Simulation summary

ordered Sb2Se0.5Te2.5, neutral Sb vacancy defect (Vac_Sb) (next to 1 Se and 5 Te) in a sheet, 20 atoms per supercell by r2SCAN+D4 (remark: doubtful) => work function Φ 5.27 eV